{"formula": "AsAuSn (11-20) surface", "sg": "P3m1, trigonal", "case": "9.8 Å thick film", "xc": "BEEF-vdW", "work function [eV]": 4.8}
{"formula": "GeSi3C3Sn", "sg": "Amm2", "xc": "LDA", "density of states within about 0.4 eV of the Fermi level [states/eV per atom]": 0.099}
{"formula": "MnPdTe2", "sg": "R3m, rhombohedral", "xc": "HSE06", "net magnetic moment [μB per atom]": 1.0}
{"formula": "AsSe3Ti3", "sg": "P63/m, hexagonal", "xc": "r2SCAN+SOC", "calculated band gap [eV]": 0.0}
{"formula": "Hf4Zr2S3", "sg": "P-1", "xc": "r²SCAN", "density [g/cm³]": 9.326, "mean distance to the nearest neighbour [Å]": 2.585, "lattice constant a [Å]": 5.993, "lattice constant b [Å]": 5.993, "lattice constant c [Å]": 6.651, "mean distance from Zr to its 3 nearest neighbours [Å]": 2.599}
{"formula": "Mo2Ru5W", "sg": "Fmm2, orthorhombic", "case": "neutral interstitial B atom (B(i)), 32-atom supercell, referenced to the pure elements", "xc": "r²SCAN", "formation energy [eV]": 0.1}
{"formula": "Ag4Cu3", "sg": "R3m, rhombohedral", "case": "neutral Cu vacancy (VCu) (site 1 of 3), Ag-rich case, periodic cell with 28 atoms", "xc": "PBEsol", "remark": "doubtful: the reference from which the result counts may be unsound", "formation energy [eV]": 1.1}
{"formula": "AlMn2Si (100) surface", "sg": "I4/mmm, tetragonal", "case": "5.6 Å thick film", "xc": "r²SCAN", "work function [eV]": 4.4}
{"formula": "BaCaIr2N2", "sg": "P-4m2", "case": "Sr substituting for Ca, 1 in 4", "xc": "r²SCAN", "substitution energy [eV]": 0.3}
{"formula": "AlPt2Ti (110) surface", "sg": "P4/mmm, tetragonal", "case": "4.0 Å thick film", "xc": "HSE06", "calculated band gap [eV]": 0.0}
{"formula": "SSe2Sr6Te3", "sg": "Cm, monoclinic", "xc": "r²SCAN", "volume [Å³ per atom]": 34}
{"formula": "CdPbS3Sn (11-20) surface", "sg": "P3m1, trigonal", "case": "6.0 Å thick film", "xc": "r2SCAN+rVV10", "electron affinity [eV]": 4.2}
{"formula": "ScCuSe2", "sg": "P3m1", "case": "(11-20) surface, 15.5 Å film", "xc": "PBEsol", "surface energy [J/m²]": 0.6}
{"formula": "BiIn", "sg": "P4/nmm, tetragonal", "case": "Te dopant on an In site (TeIn), 1 out of 16", "xc": "BLYP", "density of states within about 0.4 eV of the Fermi level [states/eV per atom]": 0.359}
{"formula": "Co2Hf4SbSn", "sg": "P-1, triclinic", "xc": "HSEsol", "remark": "doubtful: it includes the strain energy of another functional's geometry", "energy of mixing from Hf2CoSn and Hf2CoSb in the P21/m structure [meV/atom]": 1.369}
{"formula": "Mo2PtTi3 (110) surface", "sg": "P4/mmm, tetragonal", "case": "8.9 Å thick film", "xc": "EAM (force field)", "surface energy [J/m²]": 1.7}